First-principles data

Within rev-vdW-DF2//r2SCAN+rVV10, the reaction Sn* + 4 F* + 3 C2H6(g) → Sn vacancy + SnF(C2H5)3(g) + 3 HF(g) at a top Sn atom (originally bonded to 6 F) on SnF4 (001) (cell area 1.65 nm²) (remark: r2SCAN+rVV10 missed its lab check on which materials etch) is found to have a ΔE_rxn per atom removed (overall reaction) of 5.24 eV.
Within r2SCAN+rVV10, the band of the O-H stretch of OH bonded to Hf (one mode per cell) at the reacting site after the step O-HfI3* + H2O → O-HfI2(OH)* + HI (earlier: HfI4 binds at O-H and loses I as HI) on (101)-oriented alpha-cristobalite SiO2 with 4.9 Q3 Si-OH surface sites per nm² (simulation cell of 1.6 nm²) (remark: not checked against measurements; the product may have lower forms) is found to have an IIR per cell (E ⊥ surface) of 16 km/mol.
Within ωB97X-D3(BJ), the product complex of the gas-phase protolysis Co(EtCp)2 + HCl → Co(EtCp)Cl + EtCpH (doublet; EtCpH: 1-ethylcyclopentadiene) is found to have a Co-C internuclear distance for the bond broken in going from reactants to products of 2.12 angstrom, a Mayer bond order of the reaction's scissile Co–C bond of 0.98, a H-Cl internuclear distance for the bond broken in going from reactants to products of 2.82 angstrom, a Mayer bond order of the reaction's scissile H–Cl bond of 0.00, a cobalt–chlorine distance for the bond that the reaction forms of 2.18 angstrom and a Mayer bond index of the Co-Cl bond that the reaction creates of 0.87.
Within DFT-r2SCAN, interstitial hydrogen in amorphous indium gallium tin oxide (In:Ga:Sn = 1:1:1) (remark: a learned potential made the glass; not checked against measurements; the RPA puts such levels lower in energy) is found to have a standard deviation σ of the site-resolved (+1/-1) charge-state transition levels (hydride centers only at charge -1) of 0.18 eV.
A Hg(Si) center in 4H-SiC (#186) (4H polytype, charge 0, spin 1, on the hexagonal site of Si, about Cs symmetry, nucleus: C with 4 Si at 1.88 to 1.89 Å, 2.88 Å from the atom with the most spin, mean of 2 alike) was studied in PBEsol on HSE06 geometries, where its ¹³C Fermi contact term a equals 5.65 MHz, its dipolar ¹³C hyperfine coupling constant T (A∥ = a_iso + 2T) equals 2.59 MHz and its net spin within the atom's Voronoi cell equals 0.048 electrons.
Within r2SCAN+rVV10, the reaction Ge-O + CH3OH → Ge-OCH3 + H-O of one molecule with one Ge-O bond in amorphous GeO2 (at one 1.76 Å bond picked as typical, with the attacked Ge bonded to 4 O, and the leaving O to 2 Ge at an angle of 116° to the bond, before the molecule comes) (remark: a learned potential made the glass) is found to have a net Bader charge of the germanium atom under attack of 2.49 e and a Bader effective charge of the departing O atom of -1.23 e.
A Zn(Sn) center in rutile SnO2 (#136) (total magnetic moment 1 μB for q = -1 and 0 μB for q = -2) was studied in HISS (remark: such values missed their lab check), where its emission linewidth at 0 K for electron capture by the -1 charge state equals 0.54 eV.
a shorted capacitor of wurtzite AlN (0001) between Ti-ended TiN(111) electrodes (8 cation planes thick, rock-salt TiN strained to fit the film, abrupt single-domain model, with 2/3 N added for each outermost cation at its top interface) was studied in r2SCAN+rVV10 (remark: not checked against measurements; an electrode reconstructed), where its ΔΦBn (mean of top and bottom interfaces, up minus down polarization) equals -0.30 eV, its ΔE (Pup state minus P_down state) equals -3.34 J m-2 and its top-electrode voltage that equalises the energies of the two polarisation states (to first order) equals 1.23 V.
Within ωB97M-V//ωB97X-D3(BJ), the gas-phase oxidative addition Ir(hfac)(CO)2 + N2H4 → Ir(hfac)(NH2)2(CO)2 (hfac: hexafluoroacetylacetonate) (remark: this method missed its lab check on transition metals' reaction enthalpies) is found to have an enthalpy change from reactants to products at 298 K of -38.4 kJ/mol, a ΔG of reaction at 100 °C and 1 bar of 21.6 kJ/mol, a ΔG of reaction at 200 °C and 1 bar of 37.6 kJ/mol, a ΔG of reaction at 300 °C and 1 bar of 53.2 kJ/mol and a ΔG of reaction at 400 °C and 1 bar of 68.4 kJ/mol.
An Er(Be) center in wurtzite BeO was studied in DFT-HSE06 (remark: a charge may not be stable; this method missed its lab check), where its q_min (lowest stable charge state) equals -5 e.
Within ωB97M-V/SMD//B3LYP-D4, the aqueous cleavage of the Si-N bond of Si(NHSiH3)F2-NHSiH3 (a cluster model of silicon nitride) by two HF (3 further explicit waters, etchant at 1 mol/L, its parts already together, associative path) (remark: this method missed its lab check) is found to have a relative electronic energy of intermediate 3 (adduct, separated reactants as zero) of -56.3 kJ/mol, an electronic energy of the fourth transition state relative to the separated reactants (Si-O forms) of -64.6 kJ/mol, a ΔE(INT4, adduct) vs. separated reactants of -135.0 kJ/mol, an electronic energy of the fifth transition state relative to the separated reactants (2 H transfers) of -123.9 kJ/mol, an electronic energy ΔE of intermediate 5 (adduct) with respect to the free reactants of -136.9 kJ/mol and a SCF energy of TS6 relative to the separated reactants, Si-N bond rupture of -93.0 kJ/mol.
diffusion of the pair of substitutional Cu and a vacancy on Si sites along the (114)[1-10] symmetric tilt grain boundary in C11b WSi2 was studied in DFT-PBEsol (remark: not checked against measurements), where its activation energy for migration along [1-10] equals 1.44 eV and its activation energy for migration along [22-1] equals 3.47 eV.
gaseous PtMe2(cod) (name: (1,5-cyclooctadiene)dimethylplatinum) was studied in G0W0@ωB97X-D3(BJ)//ωB97X-D3(BJ) (remark: not checked against measurements), where its binding energy of the occupied level numbered 19 from the HOMO, degenerate sets counted once equals 17.6 eV, its binding energy of the occupied level numbered 20 from the HOMO, degenerate sets counted once equals 18.5 eV, its binding energy of the occupied level numbered 21 from the HOMO, degenerate sets counted once equals 19.9 eV, its binding energy of the occupied level numbered 22 from the HOMO, degenerate sets counted once equals 20.8 eV, its binding energy of the occupied level numbered 23 from the HOMO, degenerate sets counted once equals 21.9 eV and its binding energy of the occupied level numbered 24 from the HOMO, degenerate sets counted once equals 22.6 eV.
Within rev-vdW-DF2 with HSE06 band edges, Mo on Zn's site in Zn2SnO4 (P4122) (on the 4a site with 6 O neighbours at a mean 2.13 Å, with the pure elements as reservoirs) (remark: a lower state may be missing; an unsure finite-size correction; not checked against measurements) is found to have a formation energy (EF = Eg/2) of -1.22 eV and a most stable charge state with the Fermi level at midgap of 3 e.
Within r2SCAN+rVV10, the reaction InCH3(g) + H* → InH(CH3)* (insertion in a surface bond) at a surface N atom on GaN(000-1) with adsorbed H (θ_H = 0.75 ML, cell area 1.05 nm²) (remark: not checked against measurements) is found to have an Ea from the adsorbed state of 1.53 eV, a transition-state energy relative to the separated reactants of 0.25 eV and a backward reaction barrier of 1.24 eV.
Within ωB97M-V/C-PCM//B3LYP-D4, Ta-O bond breaking by H3PO4(aq) in Ta2O5 modeled as a TaO(OH)2-OTaO(OH)2 cluster (extra explicit waters: 6, etchant: 1 M, path: new group binds to the metal first) (remark: this method missed its lab check; the change with temperature is unreliable; the metal has fewer neighbors than in many solids, so may react far more easily than its film; the metal may hold too few waters; ωB97M-V's barriers on metals are below measured ones; forms with a further bridge, which can be much lower, were left out) is found to have a decadic logarithm of the Eyring–Polanyi rate per bond in s⁻¹ at 80 °C with etchant at 1 mol dm⁻³ of 1.0 and a decadic logarithm of the Eyring–Polanyi rate per bond in s⁻¹ at 160 °C with etchant at 1 mol dm⁻³ of 3.2.